{"formula": "monolayer ZrSe2 on monolayer GaSe (parallel, AbbA CaB stacking)", "case": "sites lettered from the bottom, anions in capitals, strained to a common lattice", "xc": "HSE06-D3(BJ) on r2SCAN+rVV10 geometries", "remark": "not checked against measurements; sensitive to the layer spacing, which this method didn't relax", "energy measured from the AbbA BcA stacking sequence [meV per unit cell]": 19.09}
{"formula": "a parallel bilayer of SnS2 on GaSe in AbbA AbC stacking", "case": "sites lettered from the bottom, anions in capitals, strained to a common lattice", "xc": "rev-vdW-DF2", "remark": "not checked against measurements; sensitive to the choice of valence shells", "energy measured from the AbbA BcA stacking sequence [meV per unit cell]": 77.03, "interlayer distance between facing atomic planes [Å]": 3.757}
{"formula": "parallel bilayer of HfS2 on GaS midway between AbbA BcA and AbbA CaB stacking", "case": "sites lettered from the bottom, anions in capitals, strained to a common lattice", "xc": "rev-vdW-DF2", "remark": "not checked against measurements; sensitive to the choice of valence shells", "energy measured from the AbbA BcA stacking sequence [meV per unit cell]": 18.13, "interlayer distance between facing atomic planes [Å]": 3.161}
{"formula": "monolayer PtS2 on monolayer GaS (parallel, AbbA CaB stacking)", "case": "sites lettered from the bottom, anions in capitals, strained to a common lattice", "xc": "optB86b-vdW", "remark": "not checked against measurements; sensitive to the choice of valence shells", "energy measured from the AbbA BcA stacking sequence [meV per unit cell]": 3.56, "interlayer distance between facing atomic planes [Å]": 3.006}
{"formula": "parallel bilayer of CdI2-type CaCl2 on InSe midway between AbbA BcA and AbbA CaB stacking", "case": "sites lettered from the bottom, anions in capitals, strained to a common lattice", "xc": "r2SCAN+rVV10", "remark": "not checked against measurements", "energy measured from the AbbA BcA stacking sequence [meV per unit cell]": 14.48, "interlayer distance between facing atomic planes [Å]": 3.231, "electrostatic potential difference (vacuum above minus vacuum below) [mV]": 73.7}
{"formula": "a parallel bilayer of CdBr2 on InSe in AbbA AbC stacking", "case": "sites lettered from the bottom, anions in capitals, strained to a common lattice", "xc": "optB86b-vdW", "remark": "not checked against measurements; sensitive to the choice of valence shells", "energy measured from the AbbA BcA stacking sequence [meV per unit cell]": 75.16, "interlayer distance between facing atomic planes [Å]": 3.794}
{"formula": "parallel bilayer of SnS2 on GaS midway between AbbA BcA and AbbA CaB stacking", "case": "sites lettered from the bottom, anions in capitals, strained to a common lattice", "xc": "HSE06-D3(BJ) on r2SCAN+rVV10 geometries", "remark": "not checked against measurements; sensitive to the layer spacing, which this method didn't relax", "energy measured from the AbbA BcA stacking sequence [meV per unit cell]": 20.91}
{"formula": "parallel bilayer of CdI2-type PbCl2 on InSe midway between AbbA BcA and AbbA CaB stacking", "case": "sites lettered from the bottom, anions in capitals, strained to a common lattice", "xc": "LDA", "remark": "not checked against measurements", "energy measured from the AbbA BcA stacking sequence [meV per unit cell]": 14.59, "interlayer distance between facing atomic planes [Å]": 2.957, "electrostatic potential difference (vacuum above minus vacuum below) [mV]": 62.7}
{"formula": "parallel bilayer of HfSe2 on GaSe with its upper layer shifted 7/12 of the cell's long diagonal from AbbA AbC stacking", "case": "sites lettered from the bottom, anions in capitals, strained to a common lattice, AbbA BcA is at 1/3", "xc": "r2SCAN+rVV10", "remark": "not checked against measurements", "energy measured from the AbbA BcA stacking sequence [meV per unit cell]": 17.50, "interlayer distance between facing atomic planes [Å]": 3.324, "electrostatic potential difference (vacuum above minus vacuum below) [mV]": 3.7}
{"formula": "a parallel bilayer of ZrS2 on GaSe in AbbA AbC stacking", "case": "sites lettered from the bottom, anions in capitals, strained to a common lattice", "xc": "r2SCAN+rVV10", "remark": "not checked against measurements", "energy measured from the AbbA BcA stacking sequence [meV per unit cell]": 69.37, "interlayer distance between facing atomic planes [Å]": 3.731, "electrostatic potential difference (vacuum above minus vacuum below) [mV]": -140.8}
{"formula": "parallel bilayer of PtSe2 on GaSe with its upper layer shifted 7/12 of the cell's long diagonal from AbbA AbC stacking", "case": "sites lettered from the bottom, anions in capitals, strained to a common lattice, AbbA BcA is at 1/3", "xc": "r2SCAN+rVV10", "remark": "not checked against measurements", "energy measured from the AbbA BcA stacking sequence [meV per unit cell]": 7.43, "interlayer distance between facing atomic planes [Å]": 3.246, "electrostatic potential difference (vacuum above minus vacuum below) [mV]": -116.8}